Calculated properties

Calculations on polar orthorhombic (Pca21) Hf0.5Zr0.5O2 with Y on 6.25% of the cation sites and compensating vacancies on 1.56% of the O sites ((001) film at +3% biaxial strain, one quasi-random Hf15Zr15Y2O63 cell) with r2SCAN+rVV10 yield a volume per cation site of 35.33 Å³, a mean polar displacement of the anions from their fluorite sites of 0.232 Å and a mean in-plane stress (positive if tensile) of 11.0 GPa.